crystal & space group & case & functional & remark & result \\
\hline
B33 HfPt & Cmcm & r2SCAN structure, axes a < c < b & PBEsol & the lattice has imaginary phonons at 295 K in one or more functionals & ρλ along the a axis at constant λ 13.3 ×10⁻¹⁶ Ω m²; ρ₀λ product along b (constant mean free path approximation) 18.7 ×10⁻¹⁶ Ω m²; ρλ along the c axis at constant λ 19.9 ×10⁻¹⁶ Ω m²; resistivity times electron mean free path (same λ for all states, from the directional mean of the conductivity) 16.8 ×10⁻¹⁶ Ω m² \\
Ni2ScAl & Fm-3m & - & RPBE & not checked against measurements & ρ₀λ figure of merit in the constant-mean-free-path approximation 9.13 ×10⁻¹⁶ Ω m² \\
Pd$_{5}$ZnP & P4/mmm, No. 123 & after r2SCAN structural relaxation & r2SCAN & - & ρλ along the a axis at constant λ 17.5 ×10⁻¹⁶ Ω m²; ρλ along the c axis at constant λ 12.2 ×10⁻¹⁶ Ω m²; resistivity times electron mean free path (same λ for all states, from the directional mean of the conductivity) 15.2 ×10⁻¹⁶ Ω m² \\
CaCu$_{5}$ & P6/mmm, No. 191 & - & LAK & not checked against measurements & ρλ along the a axis at constant λ 12.1 ×10⁻¹⁶ Ω m²; ρλ along the c axis at constant λ 6.73 ×10⁻¹⁶ Ω m²; direction-averaged ρ₀λ product (constant mean free path approximation) 9.58 ×10⁻¹⁶ Ω m² \\
MgZn2-type ScOs$_{2}$ & - & - & r2SCAN & not checked against measurements & ρλ along the a axis at constant λ 17.5 ×10⁻¹⁶ Ω m²; ρλ along the c axis at constant λ 6.07 ×10⁻¹⁶ Ω m²; direction-averaged ρ₀λ product (constant mean free path approximation) 10.7 ×10⁻¹⁶ Ω m² \\
ScRu$_{6}$P$_{4}$ & P$\bar{6}$m2, No. 187 & after r2SCAN structural relaxation & r2SCAN & - & ρλ along the a axis at constant λ 43.4 ×10⁻¹⁶ Ω m²; ρλ along the c axis at constant λ 9.71 ×10⁻¹⁶ Ω m²; resistivity times electron mean free path (same λ for all states, from the directional mean of the conductivity) 20.1 ×10⁻¹⁶ Ω m² \\
CsCl-type IrGa & Pm$\bar{3}$m, No. 221 & after r2SCAN structural relaxation & LAK & - & ρ₀λ figure of merit in the constant-mean-free-path approximation 19.3 ×10⁻¹⁶ Ω m² \\
MgZn2-type Li$_{2}$Ca & - & after r2SCAN structural relaxation & r2SCAN & - & ρλ along the a axis at constant λ 12.1 ×10⁻¹⁶ Ω m²; ρλ along the c axis at constant λ 17.8 ×10⁻¹⁶ Ω m²; resistivity times electron mean free path (same λ for all states, from the directional mean of the conductivity) 13.6 ×10⁻¹⁶ Ω m² \\
Zr$_{3}$Pd$_{4}$ & R$\bar{3}$, No. 148 & after r2SCAN structural relaxation & PBEsol & - & ρλ along the a axis at constant λ 27.2 ×10⁻¹⁶ Ω m²; ρλ along the c axis at constant λ 15.0 ×10⁻¹⁶ Ω m²; resistivity times electron mean free path (same λ for all states, from the directional mean of the conductivity) 21.4 ×10⁻¹⁶ Ω m² \\
MgCu2-type BaPt$_{2}$ & - & after r2SCAN structural relaxation & LAK & - & ρ₀λ figure of merit in the constant-mean-free-path approximation 22.9 ×10⁻¹⁶ Ω m² \\
La$_{2}$B$_{3}$Br & P$\bar{6}$m2, No. 187 & after r2SCAN structural relaxation & r2SCAN+SOC & - & ρλ along the a axis at constant λ 40.9 ×10⁻¹⁶ Ω m²; ρλ along the c axis at constant λ 43.0 ×10⁻¹⁶ Ω m²; resistivity times electron mean free path (same λ for all states, from the directional mean of the conductivity) 41.6 ×10⁻¹⁶ Ω m² \\
LuPdAl & P$\bar{6}$2m, No. 189 & after r2SCAN structural relaxation & r2SCAN & - & ρλ along the a axis at constant λ 17.7 ×10⁻¹⁶ Ω m²; ρλ along the c axis at constant λ 7.74 ×10⁻¹⁶ Ω m²; resistivity times electron mean free path (same λ for all states, from the directional mean of the conductivity) 12.4 ×10⁻¹⁶ Ω m² \\